DFT results

[r²SCAN with HSE06 band edges] spinel magnesium indium sulfide, magnesium-site lithium, under the most favorable growth conditions for the defect (remark: further charges may be stable): formation energy with the Fermi level at midgap = 0.26 eV
[DFT (r2SCAN)] AlFeSi2(100) surface [No. 63], terminated by AlFeSi2 over AlFeSi2: surface energy γ = 1.96 J/m2